Calculated properties

When Nb<sub>2</sub>Ti<sub>3</sub>Ir (R-3m) is calculated with DFT (r2SCAN), the lowest zone-center optical phonon frequency (negative if imaginary) is 83.43 cm^-1.
When Nb<sub>2</sub>FePtSn<sub>2</sub> (I-42d) is calculated with DFT (PBEsol), the lowest zone-center optical phonon frequency (negative if imaginary) is 96.46 cm^-1.